Compound, Space group, Method, Result
MoO4Ta, Cmmm, r²SCAN+U, C44 54.9 GPa; C55 145 GPa; C66 24.3 GPa
CaF6Mg2, C2/m, r2SCAN meta-GGA, C11 105 GPa; C12 43.2 GPa; C13 54.5 GPa; C22 172 GPa; C23 32.5 GPa; C33 117 GPa
GeN2Zr4, Cmcm, r2SCAN meta-GGA, C11 292 GPa; C12 126 GPa; C13 127 GPa; C22 272 GPa; C23 137 GPa; C33 299 GPa
TiV3Sb2(PO4)6, P1, r²SCAN+U, C45 9.0 GPa; C46 -0.2 GPa; C56 -2.3 GPa